In (101) [I4/mmm]/Zr3AlN (010) [Cmcm] stack, lattice match 3; r²SCAN+rVV10; work of separation 2.93 J/m²; shortest distance across the interface 3.06 angstrom; contact potential difference Φ(In) − Φ(Zr3AlN) -0.0767 eV
MoS2 (0001) [P6_3/mmc]/Si (110) [Fd-3m] stack, lattice match 3; r²SCAN+rVV10; work of separation 0.213 J/m²; shortest distance across the interface 2.47 angstrom; interface dipole (ID) 0.0288 eV
YMg (100) [Pm-3m]/Ta5N6 (10-10) [P6_3/mcm] stack; r²SCAN+rVV10; work of separation 4.82 J/m²; shortest distance across the interface 2.39 angstrom; contact potential difference Φ(YMg) − Φ(Ta5N6) -0.979 eV
P63/mmc InGaO3(11-20) on Pm-3m BaSnO3(100); r²SCAN+rVV10; work of separation 1.86 J/m²; shortest distance across the interface 1.93 angstrom; interface dipole (ID) 0.114 eV
In (110) [I4/mmm]/MnIr (110) [P4/mmm] stack; r²SCAN+rVV10; work of separation 2.92 J/m²; shortest distance across the interface 2.69 angstrom; contact potential difference Φ(In) − Φ(MnIr) -0.805 eV
Pm-3m VRh3(100) on Fd-3m Bi2Ru2O7(100); r²SCAN+rVV10; work of separation 2.56 J/m²; shortest distance across the interface 1.71 angstrom
Ni2B (211) [I4/mcm]/Cu6Sn5 (001) [C2/c] stack; r²SCAN+rVV10; work of separation 2.87 J/m²; shortest distance across the interface 2.14 angstrom; contact potential difference Φ(Ni2B) − Φ(Cu6Sn5) 0.848 eV
Li (110) [Im-3m]/Mo5Si3 (101) [I4/mcm] stack, lattice match 4; r²SCAN+rVV10; work of separation 2.32 J/m²; shortest distance across the interface 2.45 angstrom; contact potential difference Φ(Li) − Φ(Mo5Si3) -1.18 eV
Zr5Te4 (100) [I4/m]/PbTiO3 (100) [P4mm] stack; r²SCAN+rVV10 (remark: this method failed a lab check: work of separation); work of separation 0.459 J/m²
P63/mmc Ti2AlN(0001) on Pnma K2SO4(001), fit 2; r²SCAN+rVV10 (remark: this method failed a lab check: work of separation); work of separation 0.391 J/m²
LaZn (110) [Pm-3m]/HfZrO4 (10-2) [P2_1] [ferroelectric hafnia (210)] stack; r²SCAN+rVV10 (remark: this method failed a lab check: work of separation); work of separation 2.00 J/m²
P-3m1 Ge2Sb2Te5(0001) on Fm-3m GeTe(111); r²SCAN+rVV10; work of separation 0.492 J/m²; shortest distance across the interface 3.13 angstrom; interface dipole (ID) -0.231 eV
SrTiO3 (100) [Pm-3m]/Ba2MgWO6 (100) [Fm-3m] stack; r²SCAN+rVV10; work of separation 2.89 J/m²; shortest distance across the interface 1.87 angstrom; interface dipole (ID) 2.48 eV
TaRu (101) [P4/mmm]/CuAl2 (101) [I4/mcm] stack; r²SCAN+rVV10; work of separation 3.85 J/m²; shortest distance across the interface 2.45 angstrom; contact potential difference Φ(TaRu) − Φ(CuAl2) -0.0396 eV
Li (111) [Im-3m]/TiSe2 (0001) [P-3m1] stack; r²SCAN+rVV10; work of separation 1.79 J/m²; shortest distance across the interface 2.36 angstrom; contact potential difference Φ(Li) − Φ(TiSe2) -2.60 eV
PrSF (001) [P4/nmm]/BaTiO3 (100) [Amm2] stack; r²SCAN+rVV10; work of separation 1.06 J/m²; shortest distance across the interface 2.54 angstrom; interface dipole (ID) -0.276 eV
CuTeBr in bilayer form; r²SCAN+rVV10; work of separation 0.330 J/m²; interlayer shear stiffness 20.8 GPa/nm; van der Waals gap (nucleus to nucleus) 2.59 angstrom
TiSi2 (111) [Fddd]/AlN (10-10) [P6_3mc] stack; r²SCAN+rVV10 (remark: this method failed a lab check: work of separation); work of separation 1.81 J/m²
I4/mmm K2MgH4(001) on P63/mmc WSe2(0001); r²SCAN+rVV10; work of separation 0.277 J/m²; shortest distance across the interface 3.45 angstrom; interface dipole (ID) -0.541 eV
P63/mmc NbSe2(0001) on P6/mmm NbB2(0001), fit 3; r²SCAN+rVV10; work of separation 2.59 J/m²; shortest distance across the interface 2.55 angstrom; contact potential difference Φ(NbSe2) − Φ(NbB2) 1.20 eV
WSe2 (0001) [P6_3/mmc]/Se (10-10) [P3_121] stack; r²SCAN+rVV10; work of separation 0.258 J/m²; shortest distance across the interface 3.34 angstrom; interface dipole (ID) 0.0165 eV
F-43m InP(110) on F-43m CdS(110); r²SCAN+rVV10; work of separation 1.40 J/m²; shortest distance across the interface 2.52 angstrom; interface dipole (ID) -0.205 eV
NdPO4 (001) [P2_1/c]/ErNiSb (110) [F-43m] stack; r²SCAN+rVV10; work of separation 1.43 J/m²; shortest distance across the interface 2.17 angstrom; interface dipole (ID) 0.0162 eV
Zr9S2 (110) [I4_1/amd]/Au (110) [Fm-3m] stack, lattice match 2; r²SCAN+rVV10; work of separation 4.28 J/m²; shortest distance across the interface 2.68 angstrom; contact potential difference Φ(Zr9S2) − Φ(Au) -1.45 eV